{"compound": "gaseous FeBr2(CO)2", "system": "name: dibromodicarbonyliron", "method": "G0W0@ωB97X-D3(BJ)//ωB97X-D3(BJ)", "remark": "not checked against measurements", "ionization energy of occupied level 7, counted from the highest, degenerate levels grouped [eV]": 10.4, "ionization energy of occupied level 8, counted from the highest, degenerate levels grouped [eV]": 11.1, "ionization energy of occupied level 9, counted from the highest, degenerate levels grouped [eV]": 11.1, "ionization energy of occupied level 10, counted from the highest, degenerate levels grouped [eV]": 11.9, "ionization energy of occupied level 11, counted from the highest, degenerate levels grouped [eV]": 12.1, "ionization energy of occupied level 12, counted from the highest, degenerate levels grouped [eV]": 12.3}
{"compound": "gaseous Ru(allyl)2(cod)", "system": "name: bis(allyl)(1,5-cyclooctadiene)ruthenium", "method": "G0W0@ωB97X-D3(BJ)//ωB97X-D3(BJ)", "remark": "not checked against measurements", "ionization energy of occupied level 7, counted from the highest, degenerate levels grouped [eV]": 9.5, "ionization energy of occupied level 8, counted from the highest, degenerate levels grouped [eV]": 10.3, "ionization energy of occupied level 9, counted from the highest, degenerate levels grouped [eV]": 11.0, "ionization energy of occupied level 10, counted from the highest, degenerate levels grouped [eV]": 11.3, "ionization energy of occupied level 11, counted from the highest, degenerate levels grouped [eV]": 12.0, "ionization energy of occupied level 12, counted from the highest, degenerate levels grouped [eV]": 12.2}
{"compound": "gaseous Pt(CO)2(OH2)", "system": "name: aquadicarbonylplatinum", "method": "G0W0@ωB97X-D3(BJ)//ωB97X-D3(BJ)", "remark": "not checked against measurements", "ionization energy of occupied level 7, counted from the highest, degenerate levels grouped [eV]": 15.7, "ionization energy of occupied level 8, counted from the highest, degenerate levels grouped [eV]": 15.8, "ionization energy of occupied level 9, counted from the highest, degenerate levels grouped [eV]": 16.8, "ionization energy of occupied level 10, counted from the highest, degenerate levels grouped [eV]": 18.8, "ionization energy of occupied level 11, counted from the highest, degenerate levels grouped [eV]": 19.2, "ionization energy of occupied level 12, counted from the highest, degenerate levels grouped [eV]": 19.7}
{"compound": "gaseous BF3(PMe3)", "system": "name: trifluoro(trimethylphosphine)boron", "method": "G0W0@ωB97X-D3(BJ)//ωB97X-D3(BJ)", "ionization energy of occupied level 7, counted from the highest, degenerate levels grouped [eV]": 15.3, "ionization energy of occupied level 8, counted from the highest, degenerate levels grouped [eV]": 15.5, "ionization energy of occupied level 9, counted from the highest, degenerate levels grouped [eV]": 16.0, "ionization energy of occupied level 10, counted from the highest, degenerate levels grouped [eV]": 16.8, "ionization energy of occupied level 11, counted from the highest, degenerate levels grouped [eV]": 16.9, "ionization energy of occupied level 12, counted from the highest, degenerate levels grouped [eV]": 18.3}